r²SCAN+rVV10 gives tetragonal HfO₂ in P42/nmc with Ca at 3.12% of the cation sites, compensating O vacancies at 1.56% and non-compensating O vacancies at 3.12% of the O sites (stress-free, one quasi-random Hf31CaO61 cell) (remark: the tetragonal cell is distorted, and is tetragonal only on average) a Q_Bader(Ca), mean of 1.59 e, a Q_Bader(Hf), mean of 2.65 e and a Q_Bader(O), mean of -1.37 e.